Task: estimate the HSE06 result for Sb on Si's site with added H near the interface of nitrided SiO2 on the polar faces of 4H-SiC (depth 3.1 Å into 4H-SiC measured from interface 1, the (0001) Si face of 4H-SiC facing nitrided SiO₂) (remark: one site in one model; its depth differs with its charge; this method missed its lab check).
Answer: transition level above valence band of 4H-SiC (+2/0) 1.10 eV